{"formula": "tantalum disulfide", "case": "sheet, bilayer, parallel stacking, S over S", "xc": "DFT-r2SCAN", "vacuum work function [eV]": 6.08}
{"formula": "carbon", "case": "sheet", "xc": "DFT-HSE06", "remark": "doubtful", "vacuum work function [eV]": 4.30}